r2SCAN+rVV10 predicts that Ba-doped monoclinic HfO2 (P21/c) with Ba on 3.12% of cation sites and charge-compensating vacancies on 1.56% of O sites (clamped to the polar phase's (111) plane at +3% biaxial strain, in its own lowest orientation, one quasi-random Hf31BaO63 cell) has an average transverse effective charge Z*T of Ba of 2.89 e, an average transverse effective charge Z*T of Hf of 5.14 e and an average transverse effective charge Z*T of O of -2.57 e.
r2SCAN+rVV10 predicts that tetragonal (P42/nmc) Hf0.75Zr0.25O2 with Ba on 3.12% of the cation sites and compensating vacancies on 1.56% of the O sites (stress-free, one quasi-random Hf23Zr8BaO63 cell) (remark: the tetragonal cell is distorted, and is tetragonal only on average) has an average transverse effective charge Z*T of Ba of 2.79 e, an average transverse effective charge Z*T of Hf of 5.25 e, an average transverse effective charge Z*T of Zr of 5.39 e and an average transverse effective charge Z*T of O of -2.65 e.